Calculated properties

r²SCAN predicts that tetragonal CuGa₃La₂Zn₄ (space group P4̄m2) has an optical reflectivity R at 450 nm of 52 %, an optical reflectivity R at 550 nm of 54 %, an optical reflectivity R at 633 nm of 53 % and an optical reflectivity R at 650 nm of 53 %.
r²SCAN gives cubic Am₂O₇Ta₂ (space group Fd3̄m) an optical reflectivity R at 450 nm of 15 %, an optical reflectivity R at 550 nm of 16 %, an optical reflectivity R at 633 nm of 8 % and an optical reflectivity R at 650 nm of 8 %.
r²SCAN gives cubic AsCrFeMn (space group F4̄3m) an optical reflectivity R at 450 nm of 52 %, an optical reflectivity R at 550 nm of 51 %, an optical reflectivity R at 633 nm of 56 % and an optical reflectivity R at 650 nm of 56 %.
r²SCAN predicts that tetragonal AlFeHf₄ (space group P4/mcc) has an optical reflectivity R at 450 nm of 46 %, an optical reflectivity R at 550 nm of 48 %, an optical reflectivity R at 633 nm of 51 % and an optical reflectivity R at 650 nm of 52 %.
r²SCAN gives orthorhombic CoMnY (space group Imma) an optical reflectivity R at 450 nm of 54 %, an optical reflectivity R at 550 nm of 54 %, an optical reflectivity R at 633 nm of 59 % and an optical reflectivity R at 650 nm of 59 %.
r²SCAN gives LaSc2Au4Zn (space group R-3m) an optical reflectivity R at 450 nm of 46 %, an optical reflectivity R at 550 nm of 50 %, an optical reflectivity R at 633 nm of 61 % and an optical reflectivity R at 650 nm of 63 %.
r²SCAN gives CaCu2Ga3 (space group P6/mmm) an optical reflectivity R at 450 nm of 55 %, an optical reflectivity R at 550 nm of 56 %, an optical reflectivity R at 633 nm of 71 % and an optical reflectivity R at 650 nm of 72 %.
r2SCAN+rVV10 gives monoclinic PaPb₂Rb₂S₆ (space group C2/m) an optical reflectivity R at 450 nm of 24 %, an optical reflectivity R at 550 nm of 20 %, an optical reflectivity R at 633 nm of 17 % and an optical reflectivity R at 650 nm of 16 %.
r²SCAN predicts that monoclinic Bi₂Rh has an optical reflectivity R at 450 nm of 60 %, an optical reflectivity R at 550 nm of 57 %, an optical reflectivity R at 633 nm of 56 % and an optical reflectivity R at 650 nm of 55 %.
r²SCAN gives orthorhombic AgGeSc (space group Pnma) an optical reflectivity R at 450 nm of 50 %, an optical reflectivity R at 550 nm of 54 %, an optical reflectivity R at 633 nm of 56 % and an optical reflectivity R at 650 nm of 56 %.
r²SCAN predicts that tetragonal La₃MgPd₂ (space group P4/mmm) has an optical reflectivity R at 450 nm of 48 %, an optical reflectivity R at 550 nm of 49 %, an optical reflectivity R at 633 nm of 49 % and an optical reflectivity R at 650 nm of 49 %.
r²SCAN predicts that orthorhombic Ga₈In₃Zn₃ (space group Immm) has an optical reflectivity R at 450 nm of 87 %, an optical reflectivity R at 550 nm of 87 %, an optical reflectivity R at 633 nm of 86 % and an optical reflectivity R at 650 nm of 86 %.
r²SCAN gives NbV8W3 (space group P3m1) an optical reflectivity R at 450 nm of 63 %, an optical reflectivity R at 550 nm of 60 %, an optical reflectivity R at 633 nm of 60 % and an optical reflectivity R at 650 nm of 60 %.
r²SCAN gives tetragonal PtRhTi₂ (space group P4/mmm) an optical reflectivity R at 450 nm of 50 %, an optical reflectivity R at 550 nm of 53 %, an optical reflectivity R at 633 nm of 58 % and an optical reflectivity R at 650 nm of 59 %.
r²SCAN predicts that tetragonal AlBaGa₂Mg (space group I4̄m2) has an optical reflectivity R at 450 nm of 58 %, an optical reflectivity R at 550 nm of 54 %, an optical reflectivity R at 633 nm of 55 % and an optical reflectivity R at 650 nm of 55 %.
r²SCAN predicts that cubic Ru₇Sc₄Si₆ (space group Im3̄m) has an optical reflectivity R at 450 nm of 55 %, an optical reflectivity R at 550 nm of 52 %, an optical reflectivity R at 633 nm of 52 % and an optical reflectivity R at 650 nm of 53 %.